HfTi6SiC4 (P-6m2), silver-on-titanium substitution (Ag_Ti) (site 2 of 3), 1-in-24 replacement / PET-OMAD-S (machine-learned potential) / substitutional energy: 2.90 eV
PtNi2Ga (I-4m2) / DFT (PBEsol) / frequency of the lowest Γ-point optical mode (negative values denote imaginary frequencies): 133.0 cm-1